{"formula": "Ga4N3P", "sg": "#215", "xc": "PBE0", "theoretical band gap Eg [eV]": 1.39}
{"formula": "TiN", "sg": "#225", "case": "on the lattice of InN", "xc": "DFT (PBEsol)", "mean nearest-neighbor separation [angstrom]": 2.327, "mean Ti-site bond distance (CN = 6) [angstrom]": 2.327}
{"formula": "PtIrMo4Nb2", "sg": "#6", "case": "+1.6% uniaxial strain along [010]", "xc": "PW91", "DOS within ~0.2 eV of EF [states/eV per atom]": 1.192, "E_strain [meV atom⁻¹]": 4.958, "σ (uniaxial, tension positive) [GPa]": 5.979}
{"formula": "ZnCdSn2O4", "sg": "#123", "xc": "DFT (r2SCAN)", "atomic volume [Å3/atom]": 14.0}